Simulation summary

We ran PBE on TaMo2 (I4/mmm) and found that its DOS near E_F (about ±0.2 eV) is 0.438 states/eV per atom, its mean Fermi velocity ⟨v_F⟩ is 7.688 10⁵ m/s, its G_Hill is 109.9 GPa, its aggregate Young's modulus Y (VRH) is 286.1 GPa, its elastic constant C11 is 421.7 GPa and its elastic constant C12 is 148.6 GPa.
We ran PBE0@PBE on fluorite-type HgF2 and found that its calculated E_gap is 3.8 eV.